Relaxed structures from a DFT study of these cases:
- the reaction Al(CO)* + CO(g) → Al(CO)2* at a top Al atom (originally bonded to 5 F) on amorphous AlF3
- the reaction Al(CO)2* + 3 F* → Al vacancy + AlF3(CO)2(g) at a top Al atom (originally bonded to 5 F) on amorphous AlF3
- the reaction Al* + 3 F* → Al vacancy + AlF3(g) at a top Al atom (originally bonded to 5 F) on amorphous AlF3
- the reaction Al* + 3 F* + 2 CO(g) → Al vacancy + AlF3(CO)2(g) at a top Al atom (originally bonded to 5 F) on amorphous AlF3
- a top Al atom (originally bonded to 5 F) carrying 1 CO on amorphous AlF3
- a top Al atom (originally bonded to 5 F) carrying 2 CO on amorphous AlF3

They can include metastable forms and reference structures, such as a clean host or a free molecule. Learned potentials proposed many of the starting structures, and made any amorphous part.

A slab (Al26C2F78O2), relaxed in r2SCAN+rVV10 with the first 46 atoms held:
108
Lattice="11.8 0 0 0 11.8 0 0 0 30" pbc="T T F"
F 4.232 4.825 6
F 7.532 1.779 6.13
F 10.342 5.325 6.443
F 2.016 9.974 6.829
F 7.903 9.888 6.899
Al 4.697 4.267 7.444
F 6.122 3.341 7.53
Al 11.364 5.458 7.707
F 3.71 11.646 7.723
Al 7.35 1.844 7.753
F 1.009 4.67 7.779
F 11.747 7.155 7.963
F 8.115 0.281 8.149
F 3.412 3.431 8.271
Al 2.283 10.611 8.316
F 5.844 1.202 8.478
F 8.47 3.032 8.482
Al 7.776 10.323 8.475
F 5.192 5.487 8.572
F 8.336 5.902 8.649
F 10.634 9.55 8.709
F 6.002 10.549 8.81
F 1.229 0.101 8.916
F 10.462 4.67 9.047
F 7.917 8.578 9.028
F 1.334 9.37 9.172
Al 4.735 11.797 9.189
F 10.519 0.716 9.45
Al 11.653 8.364 9.37
F 3.644 1.397 9.634
Al 8.75 4.389 9.651
F 3.485 10.546 9.693
F 10.215 7.314 9.765
F 1.349 2.265 10.023
F 6.98 4.283 10.031
F 1.316 7.132 9.981
Al 8.42 7.184 9.966
Al 3.026 3.008 10.056
Al 0.193 0.911 10.197
F 8.186 10.702 10.195
F 4.612 3.821 10.345
F 2.213 4.594 10.252
F 6.625 6.798 10.317
F 7.722 1.379 10.414
Al 5.566 5.362 10.387
F 4.015 6.357 10.532
F 5.325 0.191 10.877
F 8.834 5.691 10.903
F 9.294 3.341 10.978
F 11.431 9.007 11.113
Al 2.312 6.204 11.188
F 0.514 11.401 11.334
Al 8.416 0.211 11.388
F 8.602 8.198 11.449
F 11.191 1.873 11.507
F 3.226 2.434 11.756
F 0.691 5.91 11.88
F 9.878 11.108 11.889
F 5.322 9.789 12.045
F 5.847 5.067 12.157
F 2.446 7.634 12.265
Al 11.394 10.197 12.431
Al 10.051 2.827 12.52
F 7.112 11.585 12.501
F 8.921 1.472 12.614
F 11.079 4.226 12.568
F 3.006 5.191 12.584
F 5.307 7.386 12.622
Al 5.278 11.501 12.599
F 3.432 11.688 12.573
F 10.175 6.632 12.837
F 1.314 1.74 13.019
F 7.638 6.505 12.993
F 1.091 9.525 13.07
Al 8.864 7.878 13.17
Al 3.14 1.557 13.312
F 4.994 1.297 13.416
Al 11.661 5.709 13.402
F 10.143 9.14 13.363
F 7.424 8.935 13.527
F 8.89 3.983 13.558
Al 6.012 6.085 13.648
Al 5.503 8.881 13.606
F 11.555 11.449 13.787
F 3.759 8.95 13.93
F 10.877 2.184 14.003
F 0.471 7.232 14.023
Al 2.06 8.232 14.006
F 3.242 3.107 14.133
F 1.143 4.741 14.168
F 5.542 10.606 14.196
F 4.752 5.175 14.398
Al 0.511 1.085 14.475
Al 2.941 4.912 14.462
F 2.815 6.71 14.593
F 2.329 0.734 14.736
F 8.927 7.074 14.843
F 5.888 7.54 14.815
F 7.13 5.183 14.914
Al 8.876 5.214 14.887
F 10.622 5.253 14.897
F 1.715 8.971 15.466
C 8.941 3.226 16.017
F 0.136 1.236 16.072
F 2.86 4.628 16.107
O 8.933 2.205 16.469
C 8.876 5.907 17.059
O 8.885 6.366 18.077

A slab (Al26C2F78O2), relaxed in r2SCAN+rVV10 with the first 46 atoms held:
108
Lattice="11.8 0 0 0 11.8 0 0 0 30" pbc="T T F"
F 4.232 4.825 6
F 7.532 1.779 6.13
F 10.342 5.325 6.443
F 2.016 9.974 6.829
F 7.903 9.888 6.899
Al 4.697 4.267 7.444
F 6.122 3.341 7.53
Al 11.364 5.458 7.707
F 3.71 11.646 7.723
Al 7.35 1.844 7.753
F 1.009 4.67 7.779
F 11.747 7.155 7.963
F 8.115 0.281 8.149
F 3.412 3.431 8.271
Al 2.283 10.611 8.316
F 5.844 1.202 8.478
F 8.47 3.032 8.482
Al 7.776 10.323 8.475
F 5.192 5.487 8.572
F 8.336 5.902 8.649
F 10.634 9.55 8.709
F 6.002 10.549 8.81
F 1.229 0.101 8.916
F 10.462 4.67 9.047
F 7.917 8.578 9.028
F 1.334 9.37 9.172
Al 4.735 11.797 9.189
F 10.519 0.716 9.45
Al 11.653 8.364 9.37
F 3.644 1.397 9.634
Al 8.75 4.389 9.651
F 3.485 10.546 9.693
F 10.215 7.314 9.765
F 1.349 2.265 10.023
F 6.98 4.283 10.031
F 1.316 7.132 9.981
Al 8.42 7.184 9.966
Al 3.026 3.008 10.056
Al 0.193 0.911 10.197
F 8.186 10.702 10.195
F 4.612 3.821 10.345
F 2.213 4.594 10.252
F 6.625 6.798 10.317
F 7.722 1.379 10.414
Al 5.566 5.362 10.387
F 4.015 6.357 10.532
F 5.325 0.191 10.878
F 8.834 5.69 10.903
F 9.295 3.341 10.977
F 11.431 9.007 11.113
Al 2.312 6.204 11.188
F 0.514 11.401 11.334
Al 8.416 0.211 11.388
F 8.603 8.198 11.449
F 11.191 1.873 11.507
F 3.226 2.434 11.756
F 0.692 5.91 11.881
F 9.877 11.108 11.89
F 5.322 9.79 12.047
F 5.847 5.068 12.157
F 2.446 7.635 12.266
Al 11.394 10.196 12.431
Al 10.052 2.827 12.519
F 7.113 11.585 12.5
F 8.921 1.472 12.613
F 11.081 4.226 12.566
F 3.007 5.19 12.584
F 5.305 7.387 12.623
Al 5.278 11.502 12.6
F 3.431 11.688 12.573
F 10.175 6.63 12.839
F 1.314 1.741 13.02
F 7.637 6.506 12.992
F 1.091 9.524 13.071
Al 8.865 7.878 13.171
Al 3.139 1.557 13.312
F 4.993 1.297 13.418
Al 11.662 5.707 13.403
F 10.143 9.14 13.363
F 7.425 8.934 13.529
F 8.889 3.985 13.552
Al 6.011 6.085 13.648
Al 5.503 8.882 13.608
F 11.555 11.449 13.786
F 3.759 8.951 13.932
F 10.877 2.184 14.003
F 0.471 7.23 14.024
Al 2.059 8.232 14.006
F 3.242 3.107 14.134
F 1.144 4.74 14.168
F 5.543 10.608 14.198
F 4.753 5.173 14.398
Al 0.51 1.085 14.475
Al 2.942 4.912 14.463
F 2.817 6.71 14.593
F 2.327 0.734 14.737
F 8.926 7.072 14.844
F 5.887 7.539 14.816
F 7.129 5.183 14.912
Al 8.875 5.212 14.884
F 10.621 5.244 14.895
F 1.713 8.968 15.467
C 8.879 3.192 15.984
F 0.132 1.235 16.072
F 2.861 4.628 16.108
O 8.812 2.15 16.383
C 8.889 5.873 17.054
O 8.899 6.308 18.083

A slab (Al26C2F78O2), relaxed in r2SCAN+rVV10 with the first 46 atoms held:
108
Lattice="11.8 0 0 0 11.8 0 0 0 30" pbc="T T F"
F 4.232 4.825 6
F 7.532 1.779 6.13
F 10.342 5.325 6.443
F 2.016 9.974 6.829
F 7.903 9.888 6.899
Al 4.697 4.267 7.444
F 6.122 3.341 7.53
Al 11.364 5.458 7.707
F 3.71 11.646 7.723
Al 7.35 1.844 7.753
F 1.009 4.67 7.779
F 11.747 7.155 7.963
F 8.115 0.281 8.149
F 3.412 3.431 8.271
Al 2.283 10.611 8.316
F 5.844 1.202 8.478
F 8.47 3.032 8.482
Al 7.776 10.323 8.475
F 5.192 5.487 8.572
F 8.336 5.902 8.649
F 10.634 9.55 8.709
F 6.002 10.549 8.81
F 1.229 0.101 8.916
F 10.462 4.67 9.047
F 7.917 8.578 9.028
F 1.334 9.37 9.172
Al 4.735 11.797 9.189
F 10.519 0.716 9.45
Al 11.653 8.364 9.37
F 3.644 1.397 9.634
Al 8.75 4.389 9.651
F 3.485 10.546 9.693
F 10.215 7.314 9.765
F 1.349 2.265 10.023
F 6.98 4.283 10.031
F 1.316 7.132 9.981
Al 8.42 7.184 9.966
Al 3.026 3.008 10.056
Al 0.193 0.911 10.197
F 8.186 10.702 10.195
F 4.612 3.821 10.345
F 2.213 4.594 10.252
F 6.625 6.798 10.317
F 7.722 1.379 10.414
Al 5.566 5.362 10.387
F 4.015 6.357 10.532
F 5.324 0.182 10.879
F 9.288 3.306 10.944
F 8.816 5.682 10.92
F 11.472 9.028 11.089
Al 2.285 6.197 11.189
F 0.609 11.43 11.319
Al 8.43 0.205 11.371
F 11.218 1.896 11.496
F 8.521 8.132 11.515
F 3.244 2.435 11.752
F 9.968 11.176 11.752
F 0.648 5.915 11.867
F 5.294 9.767 12.048
F 5.921 5.064 12.177
F 2.445 7.619 12.268
Al 11.469 10.261 12.377
Al 10.046 2.8 12.493
F 10.926 4.305 12.541
F 7.12 11.56 12.485
F 8.961 1.41 12.603
F 2.913 5.171 12.588
F 5.468 7.343 12.625
Al 5.277 11.483 12.599
F 3.432 11.683 12.575
F 10.187 6.81 12.766
F 1.328 1.749 13.003
F 1.148 9.559 13.032
Al 3.144 1.557 13.308
Al 8.967 8.056 13.256
F 10.194 9.341 13.264
F 4.994 1.291 13.417
Al 11.555 5.787 13.367
F 8.758 3.742 13.494
F 7.875 6.297 13.461
F 7.377 8.934 13.486
Al 5.534 8.855 13.606
Al 5.96 6 13.713
F 11.591 11.497 13.744
F 3.806 8.84 13.943
F 10.904 2.227 13.981
F 0.423 7.287 14.002
Al 2.038 8.242 14
F 3.184 3.117 14.125
F 0.984 4.775 14.173
F 5.53 10.588 14.195
F 4.59 5.218 14.375
Al 0.525 1.117 14.47
Al 2.798 4.906 14.467
F 2.691 6.696 14.625
F 2.334 0.747 14.735
Al 8.605 5.033 14.677
F 10.323 5.364 14.731
F 6.865 4.797 14.84
F 5.923 7.452 14.846
F 9.141 7.791 14.937
F 1.732 9.037 15.434
F 0.133 1.268 16.061
C 8.976 3.362 16.128
F 2.713 4.589 16.103
C 8.425 6.277 16.426
O 9.165 2.481 16.786
O 8.303 6.84 17.385
